Calculated properties

Q: What does r2SCAN+rVV10 give for TaTe$_{8}$V$_{3}$ [#187]?
A: The density of states N(E) averaged over approximately E$_{F}$ ± 0.4 eV is 0.433 states/eV per atom, the spin polarization near E$_{F}$ is 33.72 % and the largest on-site spin moment is 1.371 Bohr magnetons.